Pt-Zn-Ga compound Pt2ZnGa2 (P4/mbm, No. 127), (1 0 0) surface plane, 10.4 Å thick layer; HISS; computed VBM–CBM gap: 0.00 eV
Ni-Cu-Ga compound Ni3Cu2Ga (C2/m, No. 12); r2SCAN meta-GGA; computed VBM–CBM gap: 0.00 eV